Calculated properties

According to r²SCAN+rVV10, an I4/mmm Gd2BiO2(001)/Cmcm SnSe(010) junction has a shortest distance across of 2.98 Å and an interface dipole of 0.36 eV. According to r²SCAN+rVV10 with HSE06 band edges, a P63/mmc BN(0001)/F-43m YPtSb(110) stack has a valence offset (film less substrate) of -3.89 eV and a conduction offset (film less substrate) of 0.99 eV. At the r²SCAN with HSE06 band edges level, a TiSi/CdZnTe2(110) Schottky junction (remark: this method failed a lab check: a barrier's change between two contacts on one III–V crystal; this method failed a lab check: a barrier's change between two nitrides or other such compounds on Si or Ge) shows an electron barrier of 0.39 eV and a hole barrier of 1.09 eV. According to r²SCAN+rVV10 with HSE06 band edges, R-3m CuRhO2(01-12) on Fm-3m GeTe(100) has a valence offset (film less substrate) of -1.00 eV and a conduction offset (film less substrate) of 1.01 eV. According to r²SCAN, a Pt3Zn/AlGaN2(0001) Schottky junction has an interface energy of 0.93 J/m². According to r²SCAN+rVV10 with HSE06 band edges, C2/m CoGe(001) on P63mc CdS(10-10) (remark: this method failed a lab check: a barrier's change between two metals on one substrate) has an electron barrier of 0.46 eV and a hole barrier of 1.73 eV. At the r²SCAN+rVV10 level, an I-42m Zr3GeO8(001)/I4/mmm Ba2HfS4(001) junction shows a work of separation of 0.80 J/m², a shortest distance across of 2.79 Å and an interface dipole of 1.43 eV. According to r²SCAN, the a-Ho0.7Ta0.3O1.8/GaN interface (remark: a learned potential made the glass) has an insulator density of 8.440 g/cm³ and an insulator's optical permittivity of 3.940. At the r²SCAN level, Mo in place of Ti at the interface of TiSi(101) on Si(001) (1.69×10¹⁴ per cm²) (remark: an idealized interface; this method failed its lab check) shows an electron barrier of 0.37 eV and a hole barrier of 0.41 eV. At the r²SCAN+rVV10 level, Cmcm Sr3Sn2O7(100) on Fm-3m MgS(100) shows a work of separation of 0.68 J/m², a shortest distance across of 1.98 Å and an interface dipole of -2.55 eV. According to HSE06 + spin-orbit coupling, the Al0.0625Ga0.9375As0.4375P0.5625/GaAs0.625P0.375 interface grown on GaAs(110) has an electron barrier from the first layer into the second of -0.077 eV, a hole barrier from the first layer into the second of -0.099 eV, a theoretical first layer's gap of 1.725 eV and a theoretical second layer's gap of 1.548 eV. At the r²SCAN level, TaSi2 on Ga2AsSb(001) shows an interface energy of 1.54 J/m². According to r²SCAN with HSE06 band edges, a V3Pd/SiGe(110) Schottky junction (remark: this method failed its lab check) has an electron barrier of 0.66 eV and a hole barrier of 0.37 eV. At the r²SCAN with HSE06 band edges level, a ScSi/Si(111) Schottky junction, with Ca segregated at the interface (remark: this method failed its lab check) shows an electron barrier of 0.45 eV and a hole barrier of 0.67 eV. At the r²SCAN+rVV10 with HSE06 band edges level, monolayer MoSSe (S side down) on 1T-TaS2 (remark: this method failed a lab check: a barrier's change between two contacts, against spectra) shows an electron barrier of 0.815 eV and a hole barrier of 1.132 eV. According to r²SCAN+rVV10, Ni(001) on MgSiN2(100) (β-NaFeO2 structure) has a spacing of 1.76 Å. At the HSE06 level, Er in place of Ti at the interface of C49-TiSi2(010) on Si0.5Ge0.5(001) (1.62×10¹⁴ per cm²) (remark: an idealized interface; the same calculation in r2SCAN failed its lab check) shows an electron barrier of 0.47 eV and a hole barrier of 0.46 eV. At the r²SCAN+rVV10 level, a C2/m Ti8Se3(001)/F-43m SiGe(110) junction shows a shortest distance across of 2.49 Å and an interface dipole of -1.19 eV. According to HSE06, the Ge-on-Ga or Ge-on-In substitutional defect at the interface of In0.5Ga0.5As on (001) InP (areal density 1.43 × 10¹⁴ cm⁻²) has an energy relative to the main interface site (in place of In, in the interior of InP) of 0.19 eV, an energy relative to the main interface site (in place of In, in the second atomic layer of In0.5Ga0.5As) of 0.00 eV, an energy relative to the main interface site (in place of Ga, in the second atomic layer of In0.5Ga0.5As) of 0.04 eV and an energy relative to the main interface site (in place of In, in the interior of In0.5Ga0.5As) of -0.02 eV. According to r²SCAN, the crystalline Re3Mg–a-HfO2 interface, interfacial oxygen 2 nm⁻² (remark: a learned potential made the glass) has a work function of the parted electrode of 4.573 eV and a unrelaxed work of separation of 3.588 J/m². At the r²SCAN+rVV10 level, TiN(001) deposited on corundum-type Al2O3(01−12) (remark: this method failed a lab check: a work of adhesion's change between two substrates) shows a work of separation of 0.95 J/m², a work of adhesion (at most twice the metal's surface energy) of 0.95 J/m² and a contact angle of 118 degrees. According to r²SCAN with HSE06 band edges, a WP2/3C-SiC(110) Schottky junction (remark: this method failed its lab check) has an electron barrier of 0.28 eV and a hole barrier of 1.94 eV. At the r²SCAN with HSE06 band edges level, the crystalline Ta3Nb–a-ZrO2 interface, interfacial oxygen 7 nm⁻² (remark: a learned potential made the glass; doubtful) shows a hole barrier of 3.95 eV. At the r²SCAN level, crystalline Ta3TiC4 on amorphous HfO2 with 4.5 O/nm² between them (remark: a learned potential made the glass; this method failed its lab check) shows an effective work function of 5.827 eV. At the r²SCAN+rVV10 level, a P42/nmc ZrO2(001)/Im-3m Ta(100) junction (remark: this method missed its lab check) shows an electronic permittivity of the film along the normal of 4.70. At the r²SCAN+rVV10 level, an I-42d ZnSnP2(110)/F-43m CdS(110) stack (remark: not checked against measurements) shows a valence offset (film less substrate) of 0.91 eV and a conduction offset (film less substrate) of 0.68 eV. According to r²SCAN+rVV10, P63/mmc YSF(0001) on Cmcm DyCl3(001) has a work of separation of 0.62 J/m², a shortest distance across of 2.17 Å and an interface dipole of -0.30 eV. According to r²SCAN, amorphous SiO2/largely crystalline HfO2 with a mixed oxide layer of 50% Ce and 50% Dy (remark: a learned potential made the glass) has a threshold shift of -0.493 V, an added thickness of 2.774 Å and an energy per cation from its crystalline oxide of 0.264 eV. At the r²SCAN+rVV10 with HSE06 band edges level, P-4m2 InGaP2(100) [zincblende (110)] on P41212 SiO2(100) shows a valence offset (film less substrate) of 3.15 eV and a conduction offset (film less substrate) of -2.63 eV. According to r²SCAN+rVV10 with HSE06 band edges, an I-42m Zr3GeO8(001)/Fd-3m Gd2Ti2O7(100) stack (remark: 4f levels left out) has a valence offset (film less substrate) of 0.65 eV and a conduction offset (film less substrate) of 1.87 eV. According to r²SCAN+rVV10 with HSE06 band edges, a MoTe2/ZrSe3 heterobilayer has an electron barrier from the lower sheet into the upper of 0.816 eV. At the r²SCAN+rVV10 level, Cmcm Nb2B3(010) on Pnma Ca2Ge(100) (remark: this method failed a lab check: work of separation) shows a work of separation of 2.03 J/m².